r2SCAN-L predicts that PtCu6In [P-6m2] has a density of states within about 0.2 eV of the Fermi level of 0.340 states/eV per atom. LDA (VWN) gives Nb7Cu [I4/mmm] a density of states within about 0.2 eV of the Fermi level of 1.054 states/eV per atom. r²SCAN predicts that NiGe [P213] (+2% uniaxial strain along [111]) (remark: doubtful: the average over energy may be far from the value at the Fermi level itself, and can even change the other way) has a density of states within about 0.2 eV of the Fermi level of 0.391 states/eV per atom. r²SCAN predicts that Ta2Ag [Fmmm] (on the lattice of Ta2Zn) has a density of states within about 0.2 eV of the Fermi level of 0.631 states/eV per atom, a mean Fermi velocity of 5.010 10⁵ m/s, a shear modulus (Hill average) of 67.94 GPa, a Young's modulus (Hill average) of 184.6 GPa, a Poisson's ratio (Hill average) of 0.358 and a longitudinal speed of sound in a polycrystal of 4.463 km/s. r²SCAN predicts that RuCo4NiGa2 [R-3m] has a density of states within about 0.2 eV of the Fermi level of 0.263 states/eV per atom, a spin polarisation near the Fermi level of 43.84 % and a largest spin moment on one atom of 1.607 μB. SCAN+rVV10 predicts that Ca2ScCu4Ge3 [P-4m2] has a density of states within about 0.2 eV of the Fermi level of 0.395 states/eV per atom. vdW-DF-C09 predicts that Mg3YLu2Rh2Au [Amm2] has a density of states within about 0.2 eV of the Fermi level of 0.584 states/eV per atom. HSE06 predicts that AgNi3Cu3Al [R3m] has a density of states within about 0.2 eV of the Fermi level of 0.341 states/eV per atom.